First-principles data

Mn2SbO2(AsO4) (Pnma); hybrid DFT (HSE06); band gap narrowing due to parallel spin alignment (HSE06) 0.38 eV; Eg (HSE06, FM) 3.14 eV
Mn2VSbO6 (Pnma); hybrid DFT (HSE06); band gap narrowing due to parallel spin alignment (HSE06) 0.33 eV; Eg (HSE06, FM) 2.97 eV
MnSbO3 (Pnma); hybrid DFT (HSE06); band gap narrowing due to parallel spin alignment (HSE06) 0.21 eV; Eg (HSE06, FM) 2.34 eV
Mn2SbO2(PO4) (Pnma); hybrid DFT (HSE06); band gap narrowing due to parallel spin alignment (HSE06) 0.29 eV; Eg (HSE06, FM) 3.48 eV